compound; symmetry; case; theory; result
strontium hexafluorotitanate (SrTiF6); -; (110)-oriented film, ≈9-Å-thick layer with the outermost F substituted by Cl, indices in the ordered crystal's lattice basis; PBEsol; "mean NN distance 2.009 Å; thickness d from the bottommost to the topmost atom 9.336 Å; separation between a replacement atom and the closest atom in the rest of the thin film 2.235 Å"
zinc indium sulfide (ZnIn2S4); P63mc; two-dimensional (2D) nanosheet, 1L nanosheet; r²SCAN+D3(BJ); "mean NN distance 2.406 Å; thickness d from the bottommost to the topmost atom 9.507 Å; length of lattice vector a 3.868 Å"
(110) WMn2Al surface; Fm-3m; 8.3 Å thick layer; PBEsol; "mean NN distance 2.488 Å; film thickness t from the outermost nuclear positions 6.583 Å; minimum interatomic distance 2.453 Å"
(010) Ni2Cu13 surface; P-1; 10.7 Å thick layer; r²SCAN; "mean NN distance 2.458 Å; film thickness t from the outermost nuclear positions 9.479 Å; minimum interatomic distance 2.431 Å"